Computed values

tetragonal CaCuTeF (P4/nmm, #129), (001) biaxial strain, ε = +0.75% | r2SCAN | lowest q = 0 optical phonon frequency ν_opt (minus sign if imaginary): 28.49 1/cm
tetragonal HfZrRu₂Sb₂ (P4̄m2, #115) | optB88-vdW | elastic stiffness c33: 206.2 GPa | elastic stiffness c44: 35.15 GPa | Poisson's ratio (Hill): 0.362 | polycrystalline longitudinal sound velocity: 4.559 km s⁻¹ | isotropic aggregate VS: 2.120 km s⁻¹ | Debye temperature derived from elastic moduli: 256.2 K
tetragonal BaAlSiF (P4/nmm, #129) | PET-MAD-S 1.6 (machine-learned potential) | bulk modulus B0: 52 GPa
hexagonal Ni₃InSn₂ (P6/mmm, #191), (0001) biaxial strain, ε = +3% | PBEsol | D(E) averaged from about 0.2 eV below to about 0.2 eV above EF: 0.370 states/eV per atom | strain energy: 22.14 meV per atom | average in-plane stress (tensile positive): 6.498 GPa
rhombohedral AuAg (R3̄m, #166) | r²SCAN+D3(BJ)-ATM+SOC | volume per atom: 17.1 Å3/atom
Sr3Bi2Se6 (R-3m), -1.5% uniaxial strain along [1-100] | MACE-MPA-0+D3(BJ) (machine-learned potential) | strain energy: 1.152 meV per atom | uniaxial stress (tension positive): -0.830 GPa
cubic ScPtCoIn (F4̄3m, #216) | r2SCAN | D(E) averaged from about 0.2 eV below to about 0.2 eV above EF: 0.316 states/eV per atom | average Fermi velocity: 6.071 10⁵ m/s | spin polarization ratio near the Fermi energy: 34.50 % | max. atomic spin moment ms: 1.564 Bohr magnetons
Li2CdZnAs2 (R3m) | M06-SX | calculated electronic band gap: 1.07 eV
cubic FeGa (Pm3̄m, #221) | GW (G0W0 from PBEsol) | spin polarization ratio near the Fermi energy: -77.39 %
monoclinic Mg₂Si₂P₃Sb (C2, #5) | PBEsol (remark: without LO-TO splitting) | highest Γ-point phonon frequency: 470 1/cm
tetragonal KAg₂SbSe₄ (I4̄2m, #121), under biaxial strain of +1% in the (100) plane, other dimensions fixed | HSE06 | calculated electronic band gap: 1.11 eV
trigonal CdZn₂Se₃ (P3m1, #156) | r2SCAN (remark: without LO-TO splitting) | highest Γ-point phonon frequency: 228 1/cm